First-principles data

[HSE06 hybrid DFT] Cd6Te5Se in Cm: d_min(Se–first shell) = 2.678 angstrom, maximum distance from Se to its first-shell neighbors = 2.728 angstrom
[r2SCAN+D3(BJ)] N2SeS2O2 in C2/c: d_min(Se–first shell) = 1.814 angstrom, maximum distance from Se to its first-shell neighbors = 1.814 angstrom
[r2SCAN+rVV10] ordered Sn0.75Ge0.25Se in Pm: d_min(Se–first shell) = 2.544 angstrom, maximum distance from Se to its first-shell neighbors = 2.789 angstrom
[r2SCAN meta-GGA] Al2SSe2 in Cc: d_min(Se–first shell) = 2.421 angstrom, maximum distance from Se to its first-shell neighbors = 2.440 angstrom
[r2SCAN+D3(BJ)] TeSe2 in C2/m: d_min(Se–first shell) = 2.399 angstrom, maximum distance from Se to its first-shell neighbors = 2.399 angstrom
[r2SCAN+D3(BJ)] InAlSe3 in C2/m: d_min(Se–first shell) = 2.336 angstrom, maximum distance from Se to its first-shell neighbors = 2.803 angstrom
[r2SCAN+D3(BJ)] Sn3S4Se2 in C2/m: d_min(Se–first shell) = 2.678 angstrom, maximum distance from Se to its first-shell neighbors = 2.698 angstrom
[r2SCAN meta-GGA] RuPSe in P21/c: d_min(Se–first shell) = 2.395 angstrom, maximum distance from Se to its first-shell neighbors = 2.446 angstrom
[HSE06 hybrid DFT] ordered Cd0.25Zn0.75Se0.5Te0.5 in Pm: d_min(Se–first shell) = 2.457 angstrom, maximum distance from Se to its first-shell neighbors = 2.679 angstrom
[r2SCAN meta-GGA] CdHg5Se2Te4 in Cm: d_min(Se–first shell) = 2.669 angstrom, maximum distance from Se to its first-shell neighbors = 2.734 angstrom
[r2SCAN+D3(BJ)] ordered ZrS0.5SeTe0.5 in Pm: d_min(Se–first shell) = 2.671 angstrom, maximum distance from Se to its first-shell neighbors = 2.711 angstrom
[HSE06+D3] InSe in C2/m: d_min(Se–first shell) = 2.664 angstrom, maximum distance from Se to its first-shell neighbors = 2.674 angstrom